Simulation summary

Crystal & Symmetry & System & Method & Remark & Result \\
\hline
sinoite (disilicon dinitride oxide) & - & N vacancy, charge state +2, total spin 1/2, approximate point group C1 & DD-PBE0 on HSE06 geometries & this charge is never the stable one & summed spin population Σρ(N) 0.23 electrons; summed spin population Σρ(O) 0.09 electrons; summed spin population Σρ(Si) 0.68 electrons \\
beta-Si3N4 & P63/m & Ti on Si's site next to a vacancy of N, charge -2, spin 1/2, on the N site with 3 Si at a mean 1.74 Å, about Cs symmetry & r2SCAN on HSE06 geometries & - & summed spin population Σρ(N) 0.10 electrons; summed spin population Σρ(Si) 0.11 electrons; summed spin population Σρ(Ti) 0.78 electrons \\